| Formula | System | Method | Net spin on all the Al atoms [electrons] | Net spin on all the Mg atoms [electrons] | Net spin on all the O atoms [electrons] | Net spin on all the Ti atoms [electrons] |
|---|---|---|---|---|---|---|
| B1 MgO | complex formed by aluminum incorporated on the magnesium sublattice and titanium incorporated on the magnesium sublattice, q = +1, S = 1, near-C2v point group | HSE | 0.00 | 0.06 | 0.26 | 1.67 |